Compound & Theory & Remark & Thermochemical threshold at 0 K [eV] \\
\hline
gas-phase dissociative ionization e⁻ + IrMeCl3 → IrCl3⁺ + CH3 + 2 e⁻ & ωB97M-V//ωB97X-D3(BJ) & not checked against measurements; a ground state's spin is unsure & 11.82 \\
the gas-phase ion-pair formation e⁻ + Mg(NH2)(NEtMe) → Mg(NH2)⁻ + NEtMe⁺ (rearranged) + e⁻ & PBE0-D3(BJ)//ωB97X-D3(BJ) & not checked against measurements & 7.04 \\
gas-phase dissociative electron attachment e⁻ + AsH2(SiMe3) → AsH2⁻ + SiMe3 & r2SCAN-D4//ωB97X-D3(BJ) & not checked against measurements & 1.64 \\
the gas-phase dissociative ionization e⁻ + WCp2H → WCp2 + H⁺ + 2 e⁻ & B2GP-PLYP-D3(BJ)//ωB97X-D3(BJ) & not checked against measurements & 16.63 \\
the gas-phase dissociative ionization e⁻ + InCl3(AsH3) → InCl2(AsH3) + Cl⁺ + 2 e⁻ & B2GP-PLYP-D3(BJ)//ωB97X-D3(BJ) & not checked against measurements & 16.75 \\
gas-phase dissociative electron attachment e⁻ + SiMe2(iPr) → SiMe(iPr)⁻ + CH3 & PBE0-D3(BJ)//ωB97X-D3(BJ) & not checked against measurements & 2.16 \\
dissociative electron attachment to gas-phase GeI$_3$ yielding I⁻ and GeI$_2$ & ωB97M-V//ωB97X-D3(BJ) & not checked against measurements & -1.97 \\
Br-loss channel forming TeO$_2$Br⁻ in DEA to gaseous TeO$_2$Br$_2$ & PBE0-D3(BJ)//ωB97X-D3(BJ) & not checked against measurements & -2.58 \\